First-principles data

DFT (r2SCAN) gives interstitial O near the interface of amorphous Al2O3 on amorphous SiO2 (3.4 Å into the amorphous Al2O3 from interface 1, bonded to 1 O + 1 Si at charge +1, bonded to 2 Si at charge -2) (remark: one site in one model; one charge is only metastable; includes a wider rearrangement of the stack; the defect moves or rebonds away from this site; not converged with the cell's size; an unsure charge correction; its depth differs with its charge; the same calculation in HSE06 missed its lab check) an E_t − E_v (-1/-2), a-Al2O3 of -0.63 eV.